At the PBEsol level, the (11-20) surface of hexagonal diamond Si (P63/mmc) (7.7 Å film, hydrogen-capped) shows a distance between the film's outermost nuclei other than H of 5.702 Å and a shortest distance between two atoms other than H of 2.342 Å.
At the PBE level, a (111)-oriented surface of cubic diamond (carbon) (H-terminated 10.3 Å slab) shows a distance between the film's outermost nuclei other than H of 8.720 Å and a shortest distance between two atoms other than H of 1.537 Å.